| crystal | symmetry | case | method | remark | result | experimental value |
|---|---|---|---|---|---|---|
| Heusler Ru2AlTi | No. 225 | - | DFT-PBEsol | - | lattice parameter a 6.024 Å; calculated density 8.417 g/cm^3; mean nearest-neighbor separation 2.608 Å; shortest nearest-neighbor distance 2.608 Å | - |
| Al2InScN4 | No. 156 | (11-20) face, film thickness 8.3 Å | DFT-PBE | - | IP 4.75 eV | - |
| hexagonal close-packed La | - | (0001) face, film thickness 8.9 Å | DFT-r2SCAN | - | WF 3.14 eV | La (α, hexagonal, P63/mmc): work function 3.5 eV |
| MoZr3C4 | No. 166 | C-site B (next to 3 Mo and 3 Zr), doped with 25% boron | DFT (LDA) | - | average DOS within approximately ±0.4 eV of the Fermi level 0.264 states/eV per atom | - |
| CdI2-type NiO2 | - | two-dimensional (2D) nanosheet, 2L | LDA+U | - | calculated band gap 1.47 eV | - |
| HfZrC2 | Pmmn | neutral Zr vacancy, 32-atom cell | DFT-PBEsol | - | average DOS within approximately ±0.4 eV of the Fermi level 0.258 states/eV per atom | - |
| tetragonal AgO | - | (001) face, film thickness 4.6 Å | DFT-PBEsol | - | mean nearest-neighbor separation 2.031 Å; film thickness measured between the outermost atomic centers 2.363 Å; shortest nearest-neighbor distance 2.031 Å | - |
| K2CdZnBi2 | P-6m2 | (11-20) surface, 9.6 Å film | DFT-PBEsol | - | IP 3.86 eV | - |
| GaInNSb | No. 160 | - | MACE-MPA-0 (machine-learned potential) | - | VRH shear modulus G 20.58 GPa; isotropic Young's modulus in the Voigt–Reuss–Hill (VRH) scheme 54.89 GPa; second-order elastic constant C11 79.56 GPa; second-order elastic constant C12 39.20 GPa; second-order elastic constant C13 39.68 GPa; second-order elastic constant C33 103.0 GPa | - |
| 2H-LaBr2 | - | two-dimensional (2D) nanosheet, layer number N = 1 | r2SCAN+D3(BJ) | - | average DOS within approximately ±0.2 eV of the Fermi level 1.464 states/eV per atom | - |
| wurtzite HgSe | No. 186 | (11-20) face, film thickness 10.9 Å | DFT-PBE | doubtful: it includes the strain energy of another functional's geometry | surface energy 0.11 J/m2 | - |
| MoTa | No. 221 | - | optB86b-vdW | - | average DOS within approximately ±0.4 eV of the Fermi level 0.691 states/eV per atom; intraband plasma frequency ω_p (isotropic average) 8.066 eV; directionally averaged resistivity–mean free path product 6.732 10⁻¹⁶ Ω m² | - |
| CdO | No. 136 | Cd-site Al, 1-in-16 replacement | DFT-r2SCAN | - | lattice parameter a 6.044 Å; unit-cell edge length c 3.614 Å; average distance from the dopant site to its 4 nearest neighbors 1.797 Å; atomic volume change ΔΩ/Ω_0 -2.797 % | - |
| VMo4 | Fmmm | (010) surface, 8.9 Å film | MACE-MPA-0 (machine-learned potential) | - | surface energy 2.81 J/m2 | - |
| In2Sc3N5 | No. 12 | neutral N self-interstitial, 30 atoms per supercell, pure elements as reference | MACE-MPA-0 (machine-learned potential) | - | E_form 2.91 eV | - |
| Ti4WC5 | No. 166 | Ti-site Nb (site 2 of 2), doped with 25% niobium | DFT-PBEsol | - | average DOS within approximately ±0.4 eV of the Fermi level 0.313 states/eV per atom | - |